Calculated properties

Cu3Fe4V6O24 in P1
functional: r2SCAN+U and HSE06
remark: signs depend on the cell's orientation
piezoelectric coefficient e11: -0.12 C/m²
piezoelectric coefficient e12: 0.00 C/m²
piezoelectric coefficient e13: 0.02 C/m²
piezoelectric coefficient e14: 0.03 C/m²
piezoelectric coefficient e15: -0.02 C/m²
piezoelectric coefficient e16: -0.03 C/m²